Relaxed structures from a DFT study of Ta on Si's site at the C core of the basal 30° Shockley partial in SiC (P63mc)

They can include metastable forms and reference structures, such as a clean host or a free molecule. Learned potentials proposed many of the starting structures, and made any amorphous part.

The defect in the dipole's cell (C448Si447Ta, charge +1), relaxed in r2SCAN:
896
Lattice="19.1785 -20.1684 -0.681 18.2296 20.1684 0.7312 0 0 12.3107" pbc="T T T"
Si 17.157 0.309 0.036
Si 20.821 -2.199 0.135
C 15.403 -0.332 0.092
Si 11.921 0.225 0.064
C 17.265 -17.957 0.187
Si 20.823 -17.332 0.189
C 20.881 -15.442 0.245
C 20.898 -5.353 0.243
Si 19.107 -4.729 0.23
C 19.055 -2.834 0.16
C 24.433 -2.8 0.186
Si 15.498 -2.223 0.195
Si 26.21 -2.136 0.197
C 15.549 -15.434 0.283
Si 19.106 -14.808 0.257
C 19.138 -12.913 0.288
C 24.496 -12.923 0.312
Si 15.582 -12.287 0.323
Si 20.92 -12.287 0.289
C 15.591 -10.403 0.324
C 20.93 -10.397 0.301
Si 17.368 -9.772 0.301
Si 22.711 -9.76 0.323
C 17.362 -7.879 0.284
C 22.706 -7.86 0.317
Si 15.583 -7.262 0.298
Si 20.918 -7.243 0.284
C 15.564 -5.376 0.272
Si 13.785 -4.76 0.311
Si 24.474 -4.695 0.279
C 13.746 -2.866 0.275
Si 10.253 -2.318 0.332
C 13.804 -12.902 0.363
Si 26.282 -12.298 0.361
C 10.257 -10.389 0.425
C 26.286 -10.4 0.385
Si 12.036 -9.774 0.374
C 12.033 -7.891 0.355
Si 10.253 -7.287 0.414
Si 26.284 -7.209 0.392
C 10.25 -5.411 0.417
C 26.281 -5.299 0.359
Si 28.069 -9.764 0.453
C 28.066 -7.855 0.477
Si 8.48 -4.787 0.489
Si 29.894 -4.698 0.543
C 8.488 -2.901 0.524
C 31.672 -5.35 0.596
C 29.939 -2.801 0.602
Si 4.992 -2.226 0.641
Si 8.648 0.209 0.56
C 3.216 -2.845 0.659
Si 31.752 -2.191 0.688
C 5.068 -0.329 0.737
C 31.878 -0.297 0.834
Si 3.315 0.311 0.768
Si 35.416 0.321 0.833
Si 30.141 0.345 0.908
C 3.416 2.202 0.866
Si 7.002 2.807 0.925
C 8.812 2.122 1.02
C 30.201 2.243 1.023
Si 33.735 2.846 0.958
C 7.079 4.693 0.994
Si 5.285 5.347 0.962
Si 28.48 2.973 1.141
Si 32.015 5.375 1.068
C 10.697 7.225 1.133
C 28.49 4.829 1.162
Si 10.721 5.325 1.157
Si 26.711 5.422 1.24
C 26.708 7.299 1.231
Si 12.481 7.863 1.213
Si 28.487 7.906 1.171
C 12.467 9.757 1.219
Si 24.927 10.399 1.226
C 24.928 12.282 1.219
Si 12.472 12.925 1.248
C 25.001 2.253 1.316
C 12.511 4.684 1.275
C 23.184 4.754 1.324
Si 16.087 5.352 1.337
Si 21.408 5.373 1.346
C 16.055 7.246 1.289
C 21.385 7.265 1.311
Si 17.832 7.877 1.308
Si 23.155 7.897 1.285
C 17.819 9.766 1.294
C 23.15 9.777 1.265
Si 14.252 10.393 1.264
Si 19.598 10.399 1.292
C 14.253 12.292 1.282
C 19.603 12.292 1.297
Si 17.827 12.915 1.307
Si 23.157 12.907 1.266
C 17.851 14.805 1.336
C 23.172 14.791 1.295
Si 16.079 15.438 1.336
Si 21.406 15.429 1.332
Si 25.076 0.353 1.438
C 19.714 2.216 1.432
Si 12.595 2.787 1.407
Si 17.931 2.837 1.435
Si 23.227 2.866 1.374
C 17.871 4.726 1.365
C 16.129 17.334 1.397
Si 17.918 17.963 1.412
C 23.345 -0.297 1.528
Si 19.814 0.32 1.539
C 14.387 2.189 1.453
C 17.998 19.859 1.489
C 18.065 -0.322 1.58
Si 14.476 0.295 1.614
C 19.924 -17.959 1.714
Si 18.159 -17.328 1.734
C 16.397 -2.847 1.734
C 21.732 -2.822 1.696
Si 18.156 -2.211 1.689
Si 23.504 -2.181 1.69
C 12.682 -0.363 1.707
C 18.211 -15.439 1.79
Si 16.442 -14.804 1.821
Si 21.783 -14.812 1.794
C 21.815 -12.915 1.826
Si 18.248 -12.289 1.833
C 18.259 -10.401 1.838
Si 20.037 -9.766 1.837
C 14.695 -7.88 1.846
C 20.031 -7.871 1.824
Si 18.248 -7.253 1.816
C 18.227 -5.364 1.781
C 23.582 -5.334 1.82
Si 16.444 -4.741 1.793
Si 21.783 -4.717 1.776
C 27.207 -2.721 1.816
Si 12.839 -2.246 1.812
C 16.469 -12.912 1.853
Si 12.923 -12.274 1.912
Si 23.6 -12.289 1.85
C 12.927 -10.396 1.905
C 23.608 -10.395 1.868
Si 14.702 -9.771 1.865
Si 25.391 -9.756 1.915
C 25.387 -7.847 1.92
Si 12.914 -7.268 1.882
Si 23.597 -7.228 1.861
C 12.895 -5.378 1.866
Si 11.115 -4.76 1.94
Si 27.191 -4.653 1.904
C 11.07 -2.828 1.945
Si 9.364 -9.774 1.973
C 9.362 -7.897 1.959
Si 7.589 -7.277 2.018
Si 28.965 -7.222 2.034
C 7.598 -5.398 2.038
C 28.975 -5.318 2.051
Si 5.836 -4.752 2.099
Si 7.663 -2.265 2.106
Si 29.051 -2.159 2.143
Si 32.58 -4.721 2.158
C 5.875 -2.855 2.154
C 32.63 -2.825 2.225
Si 2.342 -2.21 2.209
C 7.826 -0.361 2.178
Si 34.428 -2.201 2.263
C 2.414 -0.314 2.284
Si 0.66 0.318 2.309
Si 6.014 0.287 2.264
Si 27.636 0.551 2.347
C 34.518 -0.306 2.361
Si 32.759 0.33 2.399
C 6.114 2.176 2.435
Si 4.327 2.823 2.422
C 29.274 -0.293 2.453
C 32.842 2.22 2.493
C 4.387 4.714 2.484
Si 31.09 2.862 2.564
C 9.796 4.657 2.635
C 31.124 4.751 2.613
Si 7.996 5.318 2.561
C 8.008 7.225 2.583
C 27.621 2.37 2.704
Si 9.814 2.752 2.652
Si 29.369 5.42 2.693
C 29.376 7.298 2.702
Si 9.792 7.86 2.66
C 9.787 9.759 2.682
Si 11.57 10.397 2.749
Si 25.854 2.919 2.825
C 25.829 4.792 2.798
Si 13.41 5.337 2.816
Si 24.057 5.398 2.846
C 13.38 7.234 2.768
C 24.044 7.283 2.821
Si 15.161 7.87 2.817
Si 20.496 7.885 2.848
Si 25.818 7.904 2.776
C 15.146 9.76 2.809
C 20.486 9.771 2.83
C 25.815 9.779 2.757
Si 16.928 10.396 2.83
Si 22.263 10.402 2.808
C 11.569 12.301 2.773
C 16.931 12.292 2.841
C 22.267 12.291 2.808
Si 15.153 12.917 2.83
Si 20.494 12.914 2.836
C 11.625 2.135 2.912
C 22.361 2.23 2.933
C 15.201 4.716 2.88
C 20.531 4.736 2.897
Si 18.752 5.362 2.896
C 18.723 7.256 2.854
C 15.177 14.808 2.86
C 20.514 14.801 2.865
Si 18.746 15.435 2.884
C 18.792 17.329 2.94
C 26.056 -0.247 2.991
Si 22.451 0.336 3.049
C 17.057 2.206 2.989
Si 15.27 2.827 2.974
Si 20.584 2.848 2.957
C 15.415 -0.337 3.142
C 20.704 -0.311 3.096
Si 17.163 0.309 3.097
C 19.053 -2.834 3.241
Si 20.819 -2.199 3.215
C 17.264 -17.957 3.264
Si 20.825 -17.332 3.265
C 20.882 -15.442 3.322
Si 19.107 -14.808 3.334
C 15.565 -5.376 3.346
C 20.897 -5.353 3.322
Si 19.107 -4.729 3.309
C 13.749 -2.87 3.336
C 24.45 -2.787 3.262
Si 15.5 -2.226 3.263
Si 26.238 -2.117 3.281
Si 11.802 0.248 3.303
C 15.55 -15.433 3.36
C 13.805 -12.902 3.44
C 19.138 -12.913 3.366
C 24.497 -12.923 3.389
Si 15.583 -12.287 3.399
Si 20.921 -12.288 3.367
C 15.592 -10.403 3.398
C 20.93 -10.397 3.379
Si 12.036 -9.775 3.45
Si 17.368 -9.772 3.378
Si 22.711 -9.761 3.401
C 12.033 -7.891 3.432
C 17.363 -7.879 3.36
C 22.705 -7.862 3.395
Si 15.584 -7.262 3.375
Si 20.918 -7.243 3.362
C 26.283 -5.299 3.435
Si 13.786 -4.762 3.385
Si 24.48 -4.688 3.356
C 10.256 -10.388 3.503
C 26.287 -10.402 3.462
Si 28.069 -9.764 3.53
Si 10.253 -7.288 3.483
Si 26.284 -7.209 3.469
C 10.248 -5.414 3.488
C 28.066 -7.854 3.555
Si 8.476 -4.792 3.578
Si 29.893 -4.699 3.625
C 8.475 -2.915 3.635
Si 10.231 -2.319 3.592
C 31.671 -5.35 3.674
C 3.217 -2.844 3.73
C 29.935 -2.803 3.692
Si 4.994 -2.224 3.71
Si 31.747 -2.187 3.772
C 5.078 -0.327 3.778
Si 3.32 0.311 3.824
Si 8.598 0.262 3.828
C 31.859 -0.293 3.93
Si 35.417 0.321 3.911
C 3.419 2.201 3.939
Si 30.101 0.353 4.003
Si 7.03 2.806 4.013
Si 33.735 2.847 4.035
Si 5.292 5.346 4.039
C 8.814 2.141 4.076
C 30.204 2.241 4.107
C 7.08 4.696 4.071
Si 32.016 5.375 4.145
Si 7.107 7.864 4.118
C 10.222 -0.506 4.152
Si 28.475 2.929 4.228
C 28.486 4.804 4.244
Si 10.708 5.308 4.211
C 10.693 7.216 4.206
Si 28.487 7.908 4.249
C 12.508 4.69 4.341
Si 26.713 5.416 4.318
C 26.709 7.296 4.309
Si 12.477 7.858 4.29
C 12.466 9.755 4.297
C 23.15 9.778 4.342
Si 14.251 10.392 4.342
Si 24.927 10.4 4.302
C 24.929 12.283 4.295
Si 12.472 12.925 4.326
Si 23.158 12.908 4.341
C 25.001 2.262 4.39
Si 12.554 2.799 4.447
Si 23.229 2.867 4.449
C 17.87 4.726 4.444
C 23.184 4.755 4.401
Si 16.086 5.352 4.416
Si 21.409 5.374 4.423
C 16.055 7.247 4.368
C 21.385 7.266 4.389
Si 17.832 7.878 4.386
Si 23.156 7.897 4.362
C 17.819 9.766 4.371
Si 19.598 10.399 4.37
C 14.253 12.291 4.36
C 19.603 12.292 4.375
Si 17.827 12.915 4.385
C 17.851 14.804 4.414
C 23.173 14.793 4.367
Si 16.079 15.438 4.414
Si 21.407 15.43 4.407
Si 25.116 0.371 4.498
C 14.368 2.191 4.508
C 19.713 2.215 4.514
Si 17.929 2.836 4.516
C 16.13 17.333 4.474
Si 17.918 17.963 4.49
C 23.366 -0.288 4.589
Si 19.805 0.32 4.619
C 17.998 19.858 4.567
C 18.048 -0.321 4.662
Si 14.546 0.296 4.671
C 19.925 -17.961 4.789
Si 18.159 -17.329 4.811
C 16.387 -2.843 4.814
C 21.737 -2.82 4.771
Si 18.149 -2.21 4.768
Si 23.509 -2.173 4.763
C 12.853 -0.366 4.756
C 18.211 -15.439 4.867
Si 16.441 -14.804 4.899
Si 21.782 -14.81 4.871
C 16.468 -12.911 4.93
C 21.814 -12.913 4.904
Si 18.248 -12.289 4.91
Si 23.601 -12.291 4.927
C 18.258 -10.401 4.916
C 23.608 -10.396 4.946
Si 14.707 -9.777 4.943
Si 20.036 -9.767 4.915
C 14.706 -7.893 4.923
C 20.029 -7.871 4.902
Si 18.246 -7.253 4.894
Si 23.597 -7.229 4.937
C 12.929 -5.419 4.943
C 18.224 -5.364 4.859
C 23.584 -5.334 4.894
Si 16.439 -4.739 4.872
Si 21.786 -4.716 4.852
C 27.198 -2.731 4.897
Si 12.878 -2.265 4.882
Si 12.923 -12.274 4.989
C 12.928 -10.395 4.982
Si 25.391 -9.757 4.991
C 9.365 -7.889 5.037
C 25.388 -7.847 4.997
Si 12.931 -7.288 4.96
Si 11.156 -4.84 5.014
Si 27.189 -4.657 4.982
C 11.169 -3.008 5.015
Si 9.366 -9.771 5.051
Si 7.587 -7.28 5.096
Si 28.965 -7.223 5.112
C 7.589 -5.405 5.118
C 28.973 -5.322 5.129
Si 5.826 -4.759 5.176
Si 32.582 -4.723 5.235
C 5.841 -2.87 5.233
Si 7.598 -2.256 5.186
Si 29.022 -2.147 5.222
C 32.635 -2.828 5.301
Si 2.348 -2.211 5.285
Si 34.431 -2.201 5.339
C 7.61 -0.358 5.273
C 2.431 -0.314 5.359
C 34.524 -0.306 5.436
Si 0.666 0.317 5.385
Si 5.921 0.3 5.353
C 29.161 -0.262 5.514
Si 32.771 0.331 5.468
C 6.094 2.187 5.509
Si 4.322 2.832 5.499
C 32.846 2.221 5.57
Si 31.094 2.864 5.638
C 4.383 4.72 5.56
Si 7.999 5.313 5.635
Si 9.803 2.743 5.679
C 9.796 4.653 5.705
C 31.125 4.753 5.689
C 8.007 7.222 5.662
Si 9.791 7.853 5.734
C 27.592 2.374 5.777
Si 29.371 5.422 5.762
C 13.376 7.23 5.846
C 29.376 7.299 5.776
C 9.786 9.756 5.759
C 25.816 9.781 5.834
Si 11.569 10.395 5.826
C 10.244 -0.516 5.892
Si 25.839 2.93 5.9
C 25.823 4.799 5.877
Si 13.401 5.33 5.891
Si 24.053 5.402 5.924
C 18.724 7.256 5.931
C 24.043 7.286 5.899
Si 15.158 7.868 5.894
Si 20.497 7.886 5.926
Si 25.818 7.905 5.853
C 15.144 9.759 5.887
C 20.487 9.771 5.907
Si 16.927 10.395 5.908
Si 22.263 10.403 5.885
C 11.569 12.3 5.851
C 16.931 12.291 5.919
C 22.268 12.292 5.885
Si 15.153 12.916 5.908
Si 20.495 12.915 5.914
C 15.178 14.807 5.938
C 20.516 14.802 5.942
C 25.949 -0.284 6.047
C 11.639 2.155 5.971
C 22.366 2.23 6.01
Si 15.245 2.824 6.043
Si 20.588 2.848 6.034
C 15.194 4.714 5.958
C 20.533 4.737 5.974
Si 18.753 5.363 5.973
Si 18.747 15.436 5.961
C 18.794 17.33 6.018
Si 22.463 0.336 6.116
Si 27.591 0.555 6.141
C 17.041 2.206 6.066
C 15.4 -0.33 6.249
C 20.713 -0.311 6.169
Si 11.87 0.261 6.205
Si 17.153 0.31 6.193
C 17.265 -17.957 6.342
Si 20.821 -17.332 6.341
C 19.056 -2.834 6.316
C 24.433 -2.8 6.341
Si 20.822 -2.199 6.291
C 15.549 -15.434 6.438
C 20.881 -15.442 6.399
Si 19.106 -14.807 6.411
C 19.138 -12.912 6.443
Si 20.92 -12.288 6.444
C 17.362 -7.879 6.439
Si 20.918 -7.243 6.439
C 15.564 -5.376 6.427
C 20.898 -5.353 6.398
Si 19.108 -4.729 6.385
Si 24.474 -4.695 6.434
C 13.745 -2.863 6.431
Si 15.497 -2.221 6.351
Si 26.21 -2.136 6.352
C 13.804 -12.902 6.518
C 24.498 -12.926 6.467
Si 15.582 -12.288 6.478
C 15.591 -10.403 6.479
C 20.93 -10.397 6.456
C 26.286 -10.403 6.539
Si 12.036 -9.775 6.529
Si 17.368 -9.772 6.456
Si 22.711 -9.76 6.478
C 12.033 -7.892 6.51
C 22.706 -7.86 6.472
Si 15.583 -7.262 6.453
Si 26.284 -7.209 6.547
C 26.281 -5.299 6.514
Si 13.784 -4.759 6.466
Si 10.249 -2.322 6.485
C 10.257 -10.389 6.581
Si 28.068 -9.765 6.607
C 28.066 -7.855 6.633
Si 10.253 -7.287 6.57
C 10.25 -5.414 6.572
Si 8.479 -4.79 6.642
Si 29.894 -4.698 6.698
C 8.486 -2.911 6.676
Si 8.659 0.236 6.724
C 31.672 -5.351 6.751
C 3.214 -2.846 6.813
C 29.939 -2.801 6.758
Si 4.99 -2.227 6.794
Si 31.752 -2.191 6.843
C 5.062 -0.331 6.885
Si 3.312 0.311 6.919
C 31.878 -0.297 6.989
Si 35.416 0.321 6.988
C 3.41 2.202 7.013
Si 30.141 0.345 7.063
C 8.835 2.108 7.116
Si 7.032 2.787 7.076
Si 33.735 2.846 7.113
C 7.085 4.683 7.147
Si 5.294 5.34 7.114
C 30.201 2.243 7.179
Si 32.015 5.375 7.223
Si 7.107 7.863 7.194
Si 28.48 2.973 7.296
C 28.49 4.829 7.318
Si 10.699 5.3 7.279
C 10.689 7.211 7.283
Si 28.487 7.905 7.326
C 12.498 4.685 7.425
Si 26.711 5.422 7.396
C 16.055 7.247 7.444
C 26.708 7.299 7.386
Si 12.474 7.856 7.366
Si 23.156 7.897 7.44
C 12.464 9.753 7.374
C 17.819 9.766 7.449
C 23.15 9.777 7.42
Si 14.25 10.391 7.419
Si 19.598 10.399 7.447
Si 24.927 10.399 7.381
C 14.252 12.291 7.437
C 24.928 12.281 7.374
Si 12.472 12.924 7.404
Si 23.157 12.906 7.421
C 23.171 14.79 7.449
C 25.001 2.253 7.471
Si 12.528 2.791 7.522
Si 23.228 2.866 7.529
C 17.87 4.726 7.519
C 23.185 4.754 7.479
Si 16.085 5.352 7.49
Si 21.409 5.374 7.501
C 21.386 7.265 7.467
Si 17.832 7.878 7.463
C 19.603 12.292 7.452
Si 17.827 12.915 7.462
C 17.851 14.804 7.491
Si 16.079 15.438 7.492
Si 21.406 15.429 7.486
Si 25.077 0.353 7.593
C 14.341 2.189 7.591
C 19.713 2.216 7.587
Si 17.929 2.838 7.587
C 16.129 17.333 7.552
Si 17.918 17.963 7.567
C 17.998 19.859 7.644
C 18.065 -0.323 7.734
C 23.346 -0.297 7.684
Si 19.814 0.32 7.693
Si 18.156 -2.212 7.843
Si 23.504 -2.181 7.846
Si 14.459 0.296 7.761
C 19.924 -17.959 7.868
Si 18.159 -17.328 7.889
C 18.211 -15.439 7.945
Si 21.782 -14.812 7.947
C 18.227 -5.365 7.936
Si 16.444 -4.741 7.948
Si 21.783 -4.717 7.931
C 16.398 -2.848 7.888
C 21.733 -2.822 7.852
C 12.665 -0.351 7.851
Si 16.442 -14.804 7.976
C 16.469 -12.912 8.008
C 21.814 -12.915 7.981
Si 18.248 -12.289 7.988
Si 23.6 -12.29 8.002
C 18.259 -10.401 7.994
C 23.608 -10.395 8.023
Si 14.702 -9.772 8.021
Si 20.037 -9.767 7.992
C 14.695 -7.88 8.001
C 20.031 -7.871 7.98
Si 12.914 -7.269 8.037
Si 18.248 -7.253 7.971
Si 23.597 -7.228 8.016
C 12.895 -5.38 8.02
C 23.582 -5.334 7.975
C 27.207 -2.721 7.971
Si 12.832 -2.239 7.961
Si 12.923 -12.275 8.068
C 12.927 -10.397 8.06
Si 9.364 -9.774 8.128
Si 25.39 -9.756 8.067
C 9.362 -7.897 8.114
C 25.387 -7.847 8.075
Si 11.115 -4.762 8.095
Si 27.191 -4.653 8.059
C 11.068 -2.832 8.1
Si 7.588 -7.278 8.173
Si 28.965 -7.222 8.19
C 7.596 -5.401 8.193
C 28.975 -5.318 8.206
Si 5.833 -4.756 8.253
Si 32.58 -4.722 8.314
C 5.868 -2.862 8.308
Si 7.654 -2.278 8.252
Si 29.051 -2.158 8.298
C 7.804 -0.392 8.313
C 32.63 -2.825 8.381
Si 2.341 -2.211 8.363
Si 34.429 -2.201 8.418
C 2.413 -0.315 8.438
Si 6.004 0.279 8.411
C 34.518 -0.306 8.517
Si 0.659 0.318 8.464
Si 27.636 0.551 8.502
C 29.274 -0.293 8.608
Si 32.759 0.33 8.554
C 6.088 2.171 8.569
C 32.843 2.22 8.648
Si 4.316 2.821 8.566
C 4.385 4.713 8.636
Si 9.758 2.716 8.726
Si 31.09 2.862 8.719
Si 7.99 5.312 8.71
C 8.005 7.221 8.74
C 9.785 4.637 8.783
C 31.124 4.751 8.768
Si 29.369 5.42 8.849
Si 9.789 7.856 8.806
C 9.786 9.756 8.836
C 27.621 2.37 8.86
C 13.378 7.23 8.922
C 29.376 7.297 8.857
Si 25.818 7.904 8.932
C 25.815 9.779 8.912
Si 11.569 10.395 8.903
C 11.569 12.3 8.928
Si 25.854 2.919 8.981
C 15.197 4.713 9.03
C 25.829 4.792 8.953
Si 13.406 5.333 8.96
Si 24.057 5.398 9.001
C 18.723 7.256 9.009
C 24.044 7.283 8.977
Si 15.159 7.868 8.971
Si 20.496 7.885 9.003
C 15.144 9.759 8.964
C 20.486 9.771 8.985
Si 16.927 10.395 8.985
Si 22.263 10.402 8.963
C 16.931 12.291 8.997
C 22.267 12.29 8.963
Si 15.152 12.916 8.985
Si 20.494 12.914 8.992
C 15.177 14.807 9.016
C 20.514 14.801 9.02
Si 18.746 15.435 9.039
C 26.057 -0.247 9.146
C 11.593 2.132 9.085
C 17.049 2.205 9.135
C 22.361 2.23 9.087
Si 15.26 2.824 9.107
Si 20.584 2.848 9.111
C 20.531 4.736 9.052
Si 18.752 5.362 9.05
C 18.791 17.329 9.096
Si 17.16 0.308 9.247
Si 22.451 0.336 9.204
C 15.411 -0.337 9.289
C 20.704 -0.311 9.251
C 17.265 -17.956 9.42
Si 20.824 -17.332 9.419
C 19.053 -2.834 9.396
C 24.45 -2.787 9.418
Si 15.499 -2.228 9.413
Si 20.819 -2.199 9.37
Si 26.238 -2.117 9.436
C 15.55 -15.433 9.515
C 20.882 -15.442 9.477
Si 19.106 -14.808 9.489
C 19.138 -12.913 9.521
C 24.494 -12.922 9.544
Si 20.92 -12.288 9.521
C 20.93 -10.397 9.534
Si 17.368 -9.772 9.533
C 17.363 -7.879 9.515
Si 15.584 -7.263 9.531
Si 20.918 -7.243 9.517
C 15.565 -5.377 9.501
C 20.897 -5.353 9.477
Si 13.786 -4.763 9.536
Si 19.107 -4.729 9.464
Si 24.48 -4.689 9.511
C 13.747 -2.872 9.484
Si 11.797 0.24 9.451
C 13.805 -12.902 9.595
Si 15.583 -12.287 9.554
Si 26.281 -12.299 9.587
C 15.592 -10.403 9.554
C 26.285 -10.4 9.616
Si 12.036 -9.775 9.605
Si 22.711 -9.761 9.555
C 12.033 -7.892 9.587
C 22.705 -7.862 9.55
Si 10.253 -7.288 9.638
Si 26.284 -7.209 9.624
C 10.248 -5.415 9.644
C 26.283 -5.299 9.59
C 10.256 -10.388 9.659
Si 28.069 -9.765 9.684
C 28.066 -7.855 9.71
Si 8.475 -4.796 9.732
Si 10.228 -2.323 9.743
C 31.671 -5.351 9.829
Si 29.893 -4.699 9.781
C 8.472 -2.919 9.787
C 29.935 -2.803 9.848
C 3.215 -2.846 9.885
Si 4.992 -2.227 9.864
Si 31.747 -2.186 9.928
C 5.073 -0.33 9.933
Si 8.559 0.211 9.938
Si 3.317 0.31 9.979
C 31.859 -0.293 10.085
Si 35.418 0.321 10.066
C 8.705 2.074 10.116
C 3.416 2.201 10.092
Si 6.973 2.797 10.14
Si 30.101 0.353 10.159
Si 33.735 2.847 10.191
C 7.071 4.691 10.225
Si 5.284 5.348 10.191
C 10.211 -0.501 10.302
C 30.204 2.241 10.263
Si 10.711 5.316 10.338
Si 32.016 5.375 10.3
Si 28.475 2.929 10.383
C 28.486 4.804 10.399
C 10.692 7.218 10.355
Si 12.48 7.858 10.443
Si 28.487 7.908 10.404
C 25.001 2.262 10.545
C 12.508 4.685 10.498
Si 26.713 5.416 10.474
C 16.054 7.245 10.522
C 21.385 7.266 10.544
C 26.709 7.296 10.464
Si 17.832 7.877 10.541
Si 23.156 7.897 10.517
C 12.465 9.754 10.452
C 17.818 9.765 10.527
C 23.15 9.778 10.497
Si 14.251 10.392 10.497
Si 19.598 10.399 10.525
Si 24.927 10.4 10.458
C 14.253 12.291 10.515
C 19.603 12.292 10.531
C 24.929 12.283 10.451
Si 12.472 12.924 10.481
Si 17.827 12.915 10.54
Si 23.157 12.906 10.497
C 23.171 14.79 10.523
Si 12.595 2.795 10.584
Si 23.228 2.867 10.604
C 17.869 4.724 10.597
C 23.184 4.755 10.556
Si 16.084 5.349 10.568
Si 21.408 5.374 10.578
C 17.851 14.804 10.57
Si 16.079 15.438 10.569
Si 21.406 15.429 10.562
C 16.13 17.333 10.629
Si 17.918 17.963 10.645
C 23.366 -0.288 10.744
Si 25.116 0.371 10.653
C 14.388 2.185 10.654
C 19.711 2.215 10.666
Si 17.927 2.835 10.666
C 17.999 19.859 10.723
C 18.047 -0.321 10.814
Si 14.552 0.287 10.821
Si 19.804 0.319 10.773
C 19.927 -17.96 10.947
C 21.736 -2.82 10.927
Si 18.149 -2.211 10.921
Si 23.509 -2.173 10.918
C 12.858 -0.382 10.899
Si 18.16 -17.329 10.967
C 18.211 -15.439 11.023
Si 21.779 -14.809 11.027
Si 18.246 -7.253 11.049
C 18.224 -5.364 11.014
C 23.583 -5.334 11.049
Si 16.439 -4.74 11.026
Si 21.786 -4.716 11.008
C 16.386 -2.843 10.967
Si 12.883 -2.275 11.031
Si 16.442 -14.805 11.055
C 16.468 -12.911 11.086
C 21.813 -12.913 11.059
Si 12.923 -12.274 11.144
Si 18.248 -12.289 11.065
Si 23.599 -12.289 11.082
C 12.928 -10.395 11.138
C 18.258 -10.401 11.071
C 23.608 -10.394 11.101
Si 14.706 -9.777 11.098
Si 20.036 -9.767 11.07
Si 25.39 -9.756 11.146
C 14.705 -7.893 11.079
C 20.029 -7.871 11.057
Si 12.93 -7.287 11.114
Si 23.597 -7.228 11.092
C 12.928 -5.417 11.098
Si 27.188 -4.657 11.137
C 27.198 -2.731 11.052
Si 9.365 -9.771 11.206
C 9.365 -7.889 11.193
C 25.388 -7.846 11.153
Si 11.154 -4.838 11.17
C 11.167 -3.003 11.17
Si 7.587 -7.279 11.253
Si 28.965 -7.223 11.267
C 7.589 -5.403 11.275
C 28.973 -5.322 11.285
Si 5.824 -4.761 11.332
Si 7.593 -2.268 11.339
Si 32.582 -4.723 11.39
C 5.837 -2.874 11.389
Si 2.349 -2.211 11.442
Si 29.022 -2.147 11.377
C 7.602 -0.372 11.425
C 32.635 -2.828 11.456
Si 34.431 -2.201 11.495
C 2.433 -0.314 11.516
Si 0.667 0.317 11.542
Si 5.914 0.294 11.508
C 34.525 -0.306 11.591
Si 32.771 0.331 11.623
C 29.161 -0.262 11.669
C 6.084 2.185 11.666
C 32.846 2.221 11.725
Ta 9.863 2.693 11.749
Si 4.312 2.832 11.655
C 4.38 4.721 11.716
Si 31.094 2.864 11.794
C 31.125 4.753 11.845
Si 7.966 5.337 11.789
C 7.998 7.234 11.816
C 27.592 2.374 11.933
C 9.786 4.733 11.882
Si 29.371 5.422 11.918
C 29.377 7.299 11.932
Si 9.791 7.854 11.89
C 9.786 9.755 11.914
C 10.256 -0.489 12.033
C 25.823 4.799 12.033
Si 13.406 5.331 12.049
C 13.376 7.23 12.001
Si 15.159 7.868 12.049
Si 25.818 7.905 12.009
C 15.144 9.759 12.042
C 25.816 9.781 11.989
Si 11.57 10.395 11.981
Si 22.263 10.402 12.041
C 11.569 12.3 12.006
C 22.268 12.292 12.041
Si 25.839 2.93 12.055
C 15.196 4.711 12.112
C 20.532 4.736 12.129
Si 18.752 5.361 12.127
Si 24.053 5.402 12.079
C 18.723 7.255 12.086
C 24.043 7.286 12.054
Si 20.497 7.885 12.081
C 20.487 9.771 12.063
Si 16.927 10.395 12.063
C 16.931 12.291 12.074
Si 15.153 12.916 12.063
Si 20.495 12.914 12.069
C 15.178 14.807 12.093
C 20.516 14.802 12.099
Si 18.747 15.436 12.117
C 25.949 -0.285 12.202
C 11.804 2.107 12.172
C 17.049 2.205 12.219
C 22.364 2.23 12.164
Si 15.259 2.822 12.201
Si 20.586 2.847 12.188
C 18.795 17.331 12.174
C 20.712 -0.311 12.324
Si 22.462 0.336 12.271
Si 27.591 0.555 12.296
